{"formula": "surface obtained by adsorbing 5.0 HBr per nm² on bare a-HfO₂", "case": "lateral cell area of 1.20 nm²", "xc": "HSE06//r2SCAN+rVV10", "remark": "a rebuilt layer, which a real surface needn't reach; one patch of a glass that a learned potential made", "lowest unoccupied eigenvalue of the upper half of the slab, aligned to the vacuum level [eV]": -2.82}